Computed values

GaPtCuO₄ (space group Imma), 300 K
functional: r²SCAN
frequency at 50% cumulative lattice thermal conductivity for 100 nm grains: 70 cm^-1
frequency at 90% cumulative lattice thermal conductivity for 100 nm grains: 304 cm^-1

Ni₂MnTi₃P₆O₂₄ (space group R3), 300 K
functional: r²SCAN+U
frequency at 50% cumulative lattice thermal conductivity for 100 nm grains: 70 cm^-1
frequency at 90% cumulative lattice thermal conductivity for 100 nm grains: 195 cm^-1